Simulation summary

[hybrid DFT (HSE06)] BaIr2PdGa4 (R-3m), (11-20) surface, 8.5 Å film (remark: doubtful: it includes the strain energy of another functional's geometry): surface energy = 1.1 J/m2
[hybrid DFT (HSE06)] Sn5PbSe6(010) surface (C2/m), d_slab = 19.0 Å (remark: doubtful: it includes the strain energy of another functional's geometry): surface energy = 0.3 J/m2
[hybrid DFT (HSE06)] RaCd2As2 (P-3m1), (11-20) surface, 6.8 Å film: surface energy = 0.5 J/m2
[vdW-DF2] Ti3GeC(110) surface (Cmcm), d_slab = 6.0 Å (remark: doubtful: it includes the strain energy of another functional's geometry): surface energy = 2.0 J/m2
[DFT (LDA)] ordered In0.8Ga0.2As0.4Sb0.6(100) surface (Imm2), d_slab = 4.4 Å (remark: doubtful: it includes the strain energy of another functional's geometry): surface energy = 0.5 J/m2
[DFT-PBEsol] AgAuPdCa(100) surface (I-4m2), d_slab = 4.2 Å: surface energy = 1.0 J/m2
[DFT (LDA)] iridium monoboride(010) surface (Pnma), d_slab = 7.6 Å (remark: doubtful: it includes the strain energy of another functional's geometry): surface energy = 2.8 J/m2
[hybrid DFT (HSE06)] SnPtSe(100) surface (Pca21), d_slab = 6.3 Å (remark: doubtful: it includes the strain energy of another functional's geometry): surface energy = 0.8 J/m2
[DFT-PBEsol] Sn3TeSe3(001) surface (P21/m), d_slab = 11.6 Å: surface energy = 0.2 J/m2
[r2SCAN+D4] ordered Cd0.75Hg0.25S0.75Se0.25(010) surface (Cm), d_slab = 6.3 Å (remark: doubtful: it includes the strain energy of another functional's geometry): surface energy = 0.5 J/m2
[PET-OMat-S (machine-learned potential)] MoWVGe6(100) surface (Fmm2), d_slab = 9.3 Å: surface energy = 1.4 J/m2
[PET-MAD-S 1.6+D3(BJ) (machine-learned potential)] Hg2CdS3(010) surface (Cc), d_slab = 18.6 Å: surface energy = 0.5 J/m2
[optB88-vdW] linzhiite (iron disilicide), (001) slab, d_slab = 5.1 Å (remark: doubtful: it includes the strain energy of another functional's geometry): surface energy = 2.1 J/m2
[r2SCAN+rVV10] La6RhCo2 (P-31m), (11-20) surface, 13.9 Å film: surface energy = 1.0 J/m2
[PBEsol+D3(BJ)] BSi2As(110) surface (I-42d), d_slab = 7.2 Å (remark: doubtful: it includes the strain energy of another functional's geometry): surface energy = 2.0 J/m2
[DFT (r2SCAN)] MnCoCaGe2(100) surface (I-4m2), d_slab = 5.9 Å (remark: doubtful: it includes the strain energy of another functional's geometry): surface energy = 1.4 J/m2
[DFT-PBEsol] TiNiGe2 (P4/nmm), (100) surface, 7.4 Å film: surface energy = 1.8 J/m2
[PET-OMAD-S (machine-learned potential)] ScZn2 (P6/mmm), (11-20) surface, 10.7 Å film: surface energy = 1.5 J/m2
[HISS] ZrCuSn (P-6m2), (11-20) surface, 4.4 Å film (remark: doubtful: it includes the strain energy of another functional's geometry): surface energy = 1.5 J/m2
[PET-OMat-S (machine-learned potential)] BaCo2Ga5 (Immm), (010) surface, 10.3 Å film: surface energy = 0.8 J/m2
[DFT-PBEsol] Ir3W(100) surface (Pmmn), d_slab = 8.7 Å: surface energy = 3.0 J/m2
[DFT (r2SCAN)] CaCo2As2 (P4/nmm), (100) surface, 6.1 Å film (remark: doubtful: it includes the strain energy of another functional's geometry): surface energy = 1.0 J/m2
[DFT (r2SCAN)] InSc2N3(100) surface (P4/nmm), d_slab = 9.6 Å: surface energy = 2.5 J/m2
[DFT (LDA)] gamma-manganese dioxide(001) surface (C2/m), d_slab = 6.0 Å (remark: not the ground state; doubtful: it includes the strain energy of another functional's geometry): surface energy = 1.0 J/m2